Simulation summary

orthorhombic LiCdPO<sub>4</sub> [Pna2<sub>1</sub>, orthorhombic] was studied in HSE06, where its computed smallest direct gap equals 5.24 eV and its computed band gap including spin-orbit coupling equals 5.23 eV. orthorhombic Cu<sub>5</sub>AgZn<sub>6</sub> [Cmmm, orthorhombic] was studied in r2SCAN, where its plasma energy equals 8.98 eV, its rms Fermi velocity ⟨v_F²⟩^(1/2) equals 12.9 ×10⁵ m/s, its bulk resistivity × electron mean free path equals 8.07 ×10⁻¹⁶ Ω m², its ω<sub>p</sub>,min equals 8.78 eV, its maximum plasma frequency equals 9.18 eV and its product of bulk resistivity and mean free path (ρ<sub>0λ</sub>) along the optimal axis equals 7.67 ×10⁻¹⁶ Ω m². Within r2SCAN+rVV10, orthorhombic Ag<sub>2</sub>GaSnTe<sub>4</sub> [Fmm2, orthorhombic] is found to have a bare Drude plasma energy of 2.42 eV, a lowest bare plasma energy over all polarisations of 0.77 eV, an energy of the lowest-lying plasmon of 13.59 eV, an onset of interband transitions of 0.63 eV, a solar-weighted absorptance of an optically thick sample of 68 % and a luminous transmittance of a 10 nm thick film of 60 %. cubic Cs<sub>2</sub>CdMnCl<sub>6</sub> [Fm-3m, cubic] was studied in r2SCAN+SOC, where its magnetic anisotropy energy density equals -0.011 MJ/m³ and its magneto-crystalline anisotropy energy E<sub>MCA</sub> equals -0.020 meV per magnetic atom.